Simulation summary

We ran transition-state theory on optB88-vdW//r2SCAN+rVV10 on HfCl4 adsorbed on a full inhibitor layer of thiophene (bound by thiophene → C4H4S*; 2.5 per nm²), less one molecule per cell, on bare Ru(0001) (1.57 nm² cell) (remark: not checked against measurements; with estimated vibrations) and found that its Arrhenius activation energy of molecular desorption (250 °C) is 1.35 eV, its log10 of the rate constant of molecular desorption in s⁻¹ (150 °C) is 1.5, its log10 of the rate constant of molecular desorption in s⁻¹ (250 °C) is 4.6 and its log10 of the rate constant of molecular desorption in s⁻¹ (350 °C) is 6.7.
When MoCl5 adsorbed on a full inhibitor layer of trichloro(propyl)silane (bound by Si(nPr)Cl3 + H* → SiC3H7Cl2* + HCl; 2.7 per nm²), less one molecule per cell, on non-crystalline Al2O3 with 7.2 surface OH groups per square nanometer (A = 1.11 nm² per cell) is calculated with transition-state theory on HSE06-D3(BJ)//r2SCAN+rVV10 (remark: not checked against measurements; one patch of a glass that a learned potential made; the slab has a lower form; with estimated vibrations), the Arrhenius activation energy of molecular desorption (400 °C) is 1.54 eV, the log10 of the rate constant of molecular desorption in s⁻¹ (250 °C) is 3.5, the log10 of the rate constant of molecular desorption in s⁻¹ (400 °C) is 6.9 and the log10 of the rate constant of molecular desorption in s⁻¹ (550 °C) is 8.9.
When octylphosphonic acid adsorbed on clean Mo(110) (A = 1.54 nm² per cell) is calculated with transition-state theory on optB88-vdW//r2SCAN+rVV10 (remark: not checked against measurements; crowded by its periodic images), the Arrhenius activation energy of molecular desorption (250 °C) is 2.33 eV, the log10 of the rate constant of molecular desorption in s⁻¹ (150 °C) is -7.1, the log10 of the rate constant of molecular desorption in s⁻¹ (250 °C) is -1.8, the log10 of the rate constant of molecular desorption in s⁻¹ (350 °C) is 1.8 and the log10 of the rate constant of molecular desorption in s⁻¹ (450 °C) is 4.3.
We ran transition-state theory on HSE06-D3(BJ)//r2SCAN+rVV10 on benzenethiol adsorbed on amorphous Si3N4 surface with 4.3 NH2 nm⁻² and 4.3 NH nm⁻² (A = 1.16 nm² per cell) (remark: not checked against measurements; one patch of a glass that a learned potential made; the slab has a lower form) and found that its Arrhenius activation energy of molecular desorption (250 °C) is 0.86 eV, its log10 of the rate constant of molecular desorption in s⁻¹ (150 °C) is 7.0, its log10 of the rate constant of molecular desorption in s⁻¹ (250 °C) is 8.9, its log10 of the rate constant of molecular desorption in s⁻¹ (350 °C) is 10.2 and its log10 of the rate constant of molecular desorption in s⁻¹ (450 °C) is 11.2.
We ran transition-state theory on HSE06-D3(BJ)//r2SCAN+rVV10 on acetone adsorbed on non-crystalline SiO2 with 4.1 surface OH groups per square nanometer (A = 1.45 nm² per cell) (remark: not checked against measurements; one patch of a glass that a learned potential made; the slab has a lower form) and found that its Arrhenius activation energy of molecular desorption (250 °C) is 1.10 eV, its log10 of the rate constant of molecular desorption in s⁻¹ (150 °C) is 4.4, its log10 of the rate constant of molecular desorption in s⁻¹ (250 °C) is 6.9, its log10 of the rate constant of molecular desorption in s⁻¹ (350 °C) is 8.6 and its log10 of the rate constant of molecular desorption in s⁻¹ (450 °C) is 9.8.
When MoCl5 adsorbed on a full inhibitor layer of ethanol (bound by EtOH → C2H5O* + ½ H2; 4.7 per nm²) on clean Cu(111) (A = 1.48 nm² per cell) is calculated with transition-state theory on rev-vdW-DF2//r2SCAN+rVV10 (remark: not checked against measurements; the inhibitors move aside, over an unknown barrier; with estimated vibrations), the Arrhenius activation energy of molecular desorption (400 °C) is 2.02 eV, the log10 of the rate constant of molecular desorption in s⁻¹ (250 °C) is -1.8, the log10 of the rate constant of molecular desorption in s⁻¹ (400 °C) is 2.6 and the log10 of the rate constant of molecular desorption in s⁻¹ (550 °C) is 5.3.
When methylsilane adsorbed on bare Si0.5Ge0.5(100), with buckled dimers (p(2×2)) (1.22 nm² cell) is calculated with transition-state theory on r2SCAN+rVV10 (remark: not checked against measurements; one random arrangement of the alloy), the Arrhenius activation energy of molecular desorption (250 °C) is 0.53 eV, the log10 of the prefactor of molecular desorption in s⁻¹ (250 °C) is 15.7, the log10 of the rate constant of molecular desorption in s⁻¹ (150 °C) is 9.4, the log10 of the rate constant of molecular desorption in s⁻¹ (250 °C) is 10.6, the log10 of the rate constant of molecular desorption in s⁻¹ (350 °C) is 11.4 and the log10 of the rate constant of molecular desorption in s⁻¹ (450 °C) is 12.0.
When HfCl4 adsorbed on a full inhibitor layer of acetylacetone (enol) (bound by Hacac + OH* → C5H7O2* + H2O; 3.1 per nm²) on non-crystalline Ta2O5 with 4.7 surface OH groups per square nanometer (A = 1.27 nm² per cell) is calculated with transition-state theory on rev-vdW-DF2//r2SCAN+rVV10 (remark: not checked against measurements; one patch of a glass that a learned potential made; the slab has a lower form; with estimated vibrations), the Arrhenius activation energy of molecular desorption (250 °C) is 1.50 eV, the log10 of the rate constant of molecular desorption in s⁻¹ (150 °C) is -0.1, the log10 of the rate constant of molecular desorption in s⁻¹ (250 °C) is 3.4 and the log10 of the rate constant of molecular desorption in s⁻¹ (350 °C) is 5.7.
We ran transition-state theory on r2SCAN+rVV10 on (cyclopentadienyl)tris(dimethylamido)hafnium adsorbed on a full inhibitor layer of 1,3-dimethylimidazol-2-ylidene (bound by IMe + H* → C5H9N2*; 0.8 per nm²) on non-crystalline HfO2 with 6.7 surface OH groups per square nanometer (A = 1.19 nm² per cell) (remark: not checked against measurements; it binds more strongly between the inhibitors; one patch of a glass that a learned potential made; with estimated vibrations) and found that its Arrhenius activation energy of molecular desorption (250 °C) is 1.32 eV, its log10 of the prefactor of molecular desorption in s⁻¹ (250 °C) is 24.1, its log10 of the rate constant of molecular desorption in s⁻¹ (150 °C) is 8.4 and its log10 of the rate constant of molecular desorption in s⁻¹ (250 °C) is 11.4.
We ran transition-state theory on optB88-vdW//r2SCAN+rVV10 on MoCl5 adsorbed on clean (110) surface of NiAl (A = 0.92 nm² per cell) (remark: not checked against measurements) and found that its Arrhenius activation energy of molecular desorption (250 °C) is 3.12 eV, its log10 of the rate constant of molecular desorption in s⁻¹ (150 °C) is -19.4, its log10 of the rate constant of molecular desorption in s⁻¹ (250 °C) is -12.3, its log10 of the rate constant of molecular desorption in s⁻¹ (350 °C) is -7.4 and its log10 of the rate constant of molecular desorption in s⁻¹ (450 °C) is -4.0.
We ran transition-state theory on rev-vdW-DF2//r2SCAN+rVV10 on MoCl5 adsorbed on a full inhibitor layer of 1-hexene (bound by BuCHCH2 → C6H11* + ½ H2; 3.4 per nm²) on clean W(110) (A = 1.48 nm² per cell) (remark: not checked against measurements; it binds more strongly between the inhibitors; the adsorbed precursor is ionized, so this holds only at about one per cell; with estimated vibrations) and found that its Arrhenius activation energy of molecular desorption (400 °C) is 1.72 eV, its log10 of the rate constant of molecular desorption in s⁻¹ (250 °C) is 0.2, its log10 of the rate constant of molecular desorption in s⁻¹ (400 °C) is 4.0 and its log10 of the rate constant of molecular desorption in s⁻¹ (550 °C) is 6.3.
We ran transition-state theory on r2SCAN+rVV10 on 1-hexene adsorbed on clean (100) surface of TiN (A = 1.16 nm² per cell) (remark: not checked against measurements; crowded by its periodic images) and found that its Arrhenius activation energy of molecular desorption (250 °C) is 0.79 eV, its log10 of the prefactor of molecular desorption in s⁻¹ (250 °C) is 17.6, its log10 of the rate constant of molecular desorption in s⁻¹ (150 °C) is 8.2, its log10 of the rate constant of molecular desorption in s⁻¹ (250 °C) is 10.0, its log10 of the rate constant of molecular desorption in s⁻¹ (350 °C) is 11.2 and its log10 of the rate constant of molecular desorption in s⁻¹ (450 °C) is 12.1.
We ran transition-state theory on r2SCAN+rVV10 on HfCl4 adsorbed on a full inhibitor layer of acetylacetone (enol) (bound by Hacac → C5H7O2* + ½ H2; 2.4 per nm²) on clean Pt(111) (A = 1.67 nm² per cell) (remark: not checked against measurements; with estimated vibrations) and found that its Arrhenius activation energy of molecular desorption (250 °C) is 1.14 eV, its log10 of the prefactor of molecular desorption in s⁻¹ (250 °C) is 17.2, its log10 of the rate constant of molecular desorption in s⁻¹ (150 °C) is 3.6, its log10 of the rate constant of molecular desorption in s⁻¹ (250 °C) is 6.2 and its log10 of the rate constant of molecular desorption in s⁻¹ (350 °C) is 8.0.
We ran transition-state theory on HSE06-D3(BJ)//r2SCAN+rVV10 on MoO2Cl2 adsorbed on a full inhibitor layer of acetic acid (bound by AcOH + OH* → C2H3O2* + H2O; 4.5 per nm²), less one molecule per cell, on m-ZrO2(-111) hydroxylated with 4.5 bridging OH nm⁻² (A = 1.33 nm² per cell) (remark: not checked against measurements; with estimated vibrations) and found that its Arrhenius activation energy of molecular desorption (400 °C) is 2.10 eV, its log10 of the rate constant of molecular desorption in s⁻¹ (250 °C) is -1.7, its log10 of the rate constant of molecular desorption in s⁻¹ (400 °C) is 2.9 and its log10 of the rate constant of molecular desorption in s⁻¹ (550 °C) is 5.7.
When tetrakis(dimethylamido)hafnium adsorbed on a-Si2N2O (NH2: 1.7 nm⁻², OH: 3.4 nm⁻², NH: 3.4 nm⁻²) (A = 1.18 nm² per cell) is calculated with transition-state theory on HSE06-D3(BJ)//r2SCAN+rVV10 (remark: not checked against measurements; crowded by its periodic images; one patch of a glass that a learned potential made; the adsorbed molecule has a nearly broken bond; the slab has a lower form), the Arrhenius activation energy of molecular desorption (250 °C) is 1.36 eV, the log10 of the rate constant of molecular desorption in s⁻¹ (150 °C) is 8.2 and the log10 of the rate constant of molecular desorption in s⁻¹ (250 °C) is 11.3.
When pyridine adsorbed on a-MoO3 surface (4.1 OH nm⁻²) representing the native oxide of molybdenum (A = 1.46 nm² per cell) is calculated with transition-state theory on optB88-vdW//r2SCAN+rVV10 (remark: not checked against measurements; one patch of a glass that a learned potential made), the Arrhenius activation energy of molecular desorption (250 °C) is 0.85 eV, the log10 of the rate constant of molecular desorption in s⁻¹ (150 °C) is 7.3, the log10 of the rate constant of molecular desorption in s⁻¹ (250 °C) is 9.2, the log10 of the rate constant of molecular desorption in s⁻¹ (350 °C) is 10.6 and the log10 of the rate constant of molecular desorption in s⁻¹ (450 °C) is 11.5.
We ran transition-state theory on optB88-vdW//r2SCAN+rVV10 on butanal adsorbed on clean Co(0001) (A = 0.84 nm² per cell) (remark: not checked against measurements) and found that its Arrhenius activation energy of molecular desorption (250 °C) is 0.97 eV, its log10 of the rate constant of molecular desorption in s⁻¹ (150 °C) is 6.4, its log10 of the rate constant of molecular desorption in s⁻¹ (250 °C) is 8.6, its log10 of the rate constant of molecular desorption in s⁻¹ (350 °C) is 10.1 and its log10 of the rate constant of molecular desorption in s⁻¹ (450 °C) is 11.2.
When MoCl5 adsorbed on bare Ir(111) (1.02 nm² cell) is calculated with transition-state theory on optB88-vdW//r2SCAN+rVV10 (remark: not checked against measurements), the Arrhenius activation energy of molecular desorption (250 °C) is 3.26 eV, the log10 of the rate constant of molecular desorption in s⁻¹ (150 °C) is -19.9, the log10 of the rate constant of molecular desorption in s⁻¹ (250 °C) is -12.4, the log10 of the rate constant of molecular desorption in s⁻¹ (350 °C) is -7.4 and the log10 of the rate constant of molecular desorption in s⁻¹ (450 °C) is -3.8.
We ran transition-state theory on rev-vdW-DF2//r2SCAN+rVV10 on tetraisopropoxohafnium adsorbed on a-WO3 surface (4.1 OH nm⁻²) representing the native oxide of tungsten (A = 1.46 nm² per cell) (remark: not checked against measurements; one patch of a glass that a learned potential made) and found that its Arrhenius activation energy of molecular desorption (250 °C) is 1.83 eV, its log10 of the rate constant of molecular desorption in s⁻¹ (150 °C) is 1.2, its log10 of the rate constant of molecular desorption in s⁻¹ (250 °C) is 5.4, its log10 of the rate constant of molecular desorption in s⁻¹ (350 °C) is 8.2 and its log10 of the rate constant of molecular desorption in s⁻¹ (450 °C) is 10.2.
We ran transition-state theory on rev-vdW-DF2//r2SCAN+rVV10 on tetrakis(dimethylamido)hafnium adsorbed on non-crystalline TiO2 with 4.1 surface OH groups per square nanometer (A = 1.46 nm² per cell) (remark: not checked against measurements; one patch of a glass that a learned potential made) and found that its Arrhenius activation energy of molecular desorption (250 °C) is 1.82 eV, its log10 of the rate constant of molecular desorption in s⁻¹ (150 °C) is 2.9, its log10 of the rate constant of molecular desorption in s⁻¹ (250 °C) is 7.0, its log10 of the rate constant of molecular desorption in s⁻¹ (350 °C) is 9.8 and its log10 of the rate constant of molecular desorption in s⁻¹ (450 °C) is 11.8.